With HSE06, we obtain for the As2 S1 Sc6 (110) surface [C2/m, #12] (3.5 Å thick film) a work function of 2.92 eV.

With PBEsol, we obtain for the Cr1 Ir4 (001) surface [I4/m, #87] (5.7 Å thick film) a work function of 5.27 eV.

Calculations on a (110) film of Co4Cu (about 12 Å thick ({210} on the underlying cubic axes)) with HSE06 yield a work function of 4.07 eV.

With r²SCAN, we obtain for the L12 Ni3Ge (111) surface [Pm-3m, #221] (6.1 Å thick film) a work function of 4.87 eV.

With r²SCAN, we obtain for the C1 Sn1 Y2 (10-10) surface [P6_3/mmc, #194] (9.3 Å thick film) a work function of 2.91 eV.

With r²SCAN, we obtain for the Ir1 P1 Te1 (010) surface [Pmn2_1, #31] (9.8 Å thick film) a work function of 4.89 eV.

Calculations on a slab cut parallel to the (0001) plane of Ir2 Mg6 Rh1 (thickness: approx. 8 Å, indexing: ordered cell, substitution: Hg for outermost Mg) with PBEsol yield a work function of 4.24 eV.

Calculations on the Cu4 Pt5 W1 (110) surface [P4/mmm, #123] (3.9 Å thick film) with vdW-DF yield a work function of 5.14 eV.

With r²SCAN, we obtain for a slab cut parallel to the (110) plane of platinum digermanide (approximately 11 Å thick, with Pd on the outermost Pt sites) (remark: doubtful) a work function of 4.66 eV.

Calculations on a two-dimensional crystal of 2H-niobium(IV) telluride (3-layer) with HISS yield a work function of 5.38 eV.

With PBEsol, we obtain for the Ca1 Ge2 Pd4 (001) surface [P4_2/mnm, #136] (9.6 Å thick film) a work function of 4.18 eV.

Calculations on the (010) surface of AgCu6 [Immm] (5.2 Å film) with r²SCAN yield a work function of 4.41 eV.

Calculations on the Ca1 O2 Y2 (100) surface [I4/mmm, #139] (7.8 Å thick film) with HSE06 yield a work function of 2.74 eV.

With r²SCAN, we obtain for the Co2 Hf3 Rh1 (010) surface [Cmmm, #65] (13.4 Å thick film) a work function of 3.88 eV.

With PBEsol, we obtain for the (001) surface of MoCoGe [Pnma] (6.9 Å film) a work function of 4.40 eV.

With rev-vdW-DF2, we obtain for the Pb1 Te3 (100) surface [P4/nmm, #129] (13.4 Å thick film) a work function of 4.61 eV.